Computed values

According to PET-OMat-S (machine-learned potential), ordered Ga$_{0.6}$In$_{0.2}$Al$_{0.2}$N [Cm] (remark: without LO-TO splitting) has a highest zone-center phonon frequency of 621 cm⁻¹.

According to SevenNet-l3i5 (machine-learned potential), ordered Hg$_{0.5}$Zn$_{0.5}$Te [P3m1] (remark: without LO-TO splitting) has a highest zone-center phonon frequency of 149 cm⁻¹.